DFT results

Formula  Space group  System  Method  Remark  Result  measured
pyrite-type nickel disulfide  -  -  WC  -  density of states within about 0.4 eV of the Fermi level 0.702 states/eV per atom  -
RbFeH₄  P4/mmm  -  DFT-LDA  not the ground state  density of states within about 0.4 eV of the Fermi level 0.820 states/eV per atom; largest spin moment on one atom 1.774 μB  -
Ni7AuIn4  P2/m  +1.5% shear strain between [100] and [010]  DFT-LDA  -  density of states within about 0.4 eV of the Fermi level 0.704 states/eV per atom  -
Pt₄GeSi₃  Cmc2₁  -  DFT (PBEsol)  -  density of states within about 0.4 eV of the Fermi level 0.255 states/eV per atom  -
TaNbW2S8  P-6m2  on the lattice of TaNbW2Se8  rev-vdW-DF2  doubtful  density of states within about 0.4 eV of the Fermi level 0.359 states/eV per atom  -
TaNb₇N₈  Fmm2  -  revPBE  doubtful: the average over energy may be far from the value at the Fermi level itself, and can even change the other way  density of states within about 0.4 eV of the Fermi level 0.118 states/eV per atom  -
NbTi₃O₈  Pmm2  biaxial ε∥ = +1.5%, (100) plane  DFT (r2SCAN)  -  density of states within about 0.4 eV of the Fermi level 0.491 states/eV per atom; energy relative to the unstrained cell 4.882 meV/atom; mean in-plane stress, positive in tension 3.119 GPa  -
Ti3C2Al  P63/mmc  -  SCAN  -  density of states within about 0.4 eV of the Fermi level 0.301 states/eV per atom  -
Ni₈Ge₃Si₅  Pm  -  DFT (PBE)  -  density of states within about 0.4 eV of the Fermi level 0.280 states/eV per atom  -
HfNbN2  P-1  -  AM05  -  density of states within about 0.4 eV of the Fermi level 0.253 states/eV per atom  -
Pb₃Si₃N₈  C2  -  AM05  doubtful  density of states within about 0.4 eV of the Fermi level 0.046 states/eV per atom  -
Pd2PSb2I  P21  on the lattice of Pd2PSb2Br  DFT (r2SCAN)  -  density of states within about 0.4 eV of the Fermi level 0.361 states/eV per atom  -
SbB₇N₈  P6̄m2  keeping the AlB₇N₈ lattice  PBE+D3(BJ)  -  density of states within about 0.4 eV of the Fermi level 0.060 states/eV per atom  -
Nb₂SSe₂Te  P3m1  P3m1 ordering, 8% unlike pairs  SCAN  -  density of states within about 0.4 eV of the Fermi level 0.736 states/eV per atom  -
Pb₃Si₄C₃Ge₄  R3m  keeping the Sn₃Si₄C₃Ge₄ lattice  r2SCAN+rVV10  -  density of states within about 0.4 eV of the Fermi level 0.264 states/eV per atom  -
Fe₆PtNi₅  P4/mmm  +1.6% strain applied along the [110] axis  DFT (PBE)  -  density of states within about 0.4 eV of the Fermi level 0.802 states/eV per atom; spin polarisation near the Fermi level -52.51 %; largest spin moment on one atom 2.722 μB; energy relative to the unstrained cell 1.288 meV/atom; uniaxial stress, positive in tension 2.197 GPa  -
WGeSi  Cm  under uniaxial strain of +1.6% in the [001] direction, other dimensions fixed  DFT (PBE)  -  density of states within about 0.4 eV of the Fermi level 0.207 states/eV per atom  -
phosphorus  Cmce  -  DFT-LDA  -  density of states within about 0.4 eV of the Fermi level 0.093 states/eV per atom; highest zone-centre vibration of the computed cell 445.7 cm⁻¹  -
CaMnN₂  P6₃/mmc  without spin polarization  DFT-LDA  -  density of states within about 0.4 eV of the Fermi level 0.978 states/eV per atom  -
magnetite (iron(II,III) oxide)  -  at a pressure of 2 GPa  DFT (PBE)  -  density of states within about 0.4 eV of the Fermi level 0.444 states/eV per atom; spin polarisation near the Fermi level -75.67 %; largest spin moment on one atom 3.356 μB  Fe3O4 (Fd-3m) at ambient pressure: ordered moment 3.6 μB (single crystal, for Fe, 298 K, B (octahedral) site, possibly 1.2% Ti, room temperature uncertain)
cadmium germanium arsenide  Amm2  -  DFT (PBE)  -  density of states within about 0.4 eV of the Fermi level 0.288 states/eV per atom  -
HfZr₂Ti₃N₆  P3m1  biaxial ε∥ = +0.5%, (112̄0) plane  DFT (PBE)  -  density of states within about 0.4 eV of the Fermi level 0.388 states/eV per atom; energy relative to the unstrained cell 0.815 meV/atom; mean in-plane stress, positive in tension 2.537 GPa  -
Ir₅Sn₇  I4mm  +1.5% strain applied along the [001] axis  PW91  doubtful  density of states within about 0.4 eV of the Fermi level 0.375 states/eV per atom  -
CoAuSe₄  P2₁/c  biaxial ε∥ = +1%, (001) plane  DFT-LDA  -  density of states within about 0.4 eV of the Fermi level 0.553 states/eV per atom  -